First-principles data

PbCoOsO₆ (P312), Mössbauer signal from 189Os nuclei by DFT-r2SCAN → quadrupole coupling eQV_zz at the Os site -10.16 mm/s, electric field gradient Vzz at Os -14.3 ×10²¹ V/m², electric field gradient asymmetry η at the osmium nucleus 0.00
TbOsB₂ (Pnma), Mössbauer signal from 189Os nuclei by DFT-r2SCAN → quadrupole coupling eQV_zz at the Os site 11.65 mm/s, electric field gradient Vzz at Os 16.4 ×10²¹ V/m², electric field gradient asymmetry η at the osmium nucleus 0.75